{"compound": "I-Si(100) surface (2×1, 1 I on each dimer atom)", "system": "etch step (*Si)2(*SiI)SiI + HI(g) → (*Si)(*SiI)SiI2 + *SiH (HI breaking the Si-Si back bond), 1.18 nm² cell", "method": "r2SCAN+rVV10", "remark": "this method missed its lab check on barriers; a lower path may exist; includes the strain of a crowded layer", "activation energy E_a with respect to the adsorbed reactant state [eV]": 3.03, "barrier height relative to the separated reactants [eV]": 2.80, "reverse barrier [eV]": 1.37, "effective barrier (largest energy rise from an earlier to a later state along the pathway) [eV]": 3.03}
{"compound": "Si0.5Ge0.5(100)-(2×1) with its dimer atoms each bearing one H", "system": "etch step (*Ge)2Ge(OH)2 + H2O(g) + H2O(g) → (*Ge)Ge(OH)3 + *GeH + H2O(g) (H2O breaking the Ge-Ge back bond, with a second H2O as the proton's relay; once the site has reacted with 1 H2O), 1.22 nm² cell", "method": "HSE06-D3(BJ)//r2SCAN+rVV10", "remark": "r2SCAN+rVV10 missed its lab check on barriers; a lower path may exist; one random arrangement of the alloy", "energy barrier from the adsorbed state [eV]": 2.42, "TS energy relative to separated reactants [eV]": 1.40, "energy barrier of the back reaction from the adsorbed products [eV]": 1.43}